Simulation summary

We ran PET-MAD-S 1.6 (machine-learned potential) on Cs2GeF2BrCl3 (space group Fmm2) (remark: doubtful: the cell and its end members may not have kept one structure) and found that its energy of mixing from Cs2GeF2Cl4 and Cs2GeF2Br4 in the I4/mmm structure is 1.698 meV/atom.